compound, symmetry, case, method, calculated band gap [eV], observed
La2HfZrO7, Imma, -, DFT (PBE), 4.08, -
AgCuAl2, Imm2, "(100) surface, 4.4 Å film", PW91, 0.00, -
In₆Al intermetallic, "C2/m, #12", "(100) slab, 5.8 Å thick", DFT (r2SCAN), 0.00, -
Pd1 Pt2 S5 Se1, -, 2D slab, hybrid DFT (HSE06), 2.15, -
w-BN, -, "(101̄0) slab, 11.0 Å thick", HSE06@PBE, 5.30, "bulk BN (hexagonal, P63/mmc): band gap 6.4 eV (approximate)"
Rh₂LiAuPb₈ intermetallic, "P422, #89", -, DFT (PBEsol), 0.00, -
TiMoCu2, Pmn21, -, vdW-DF, 0.00, -
ordered FeS₀.₅Se₀.₅, "P4mm, #99", -, DFT (r2SCAN), 0.00, -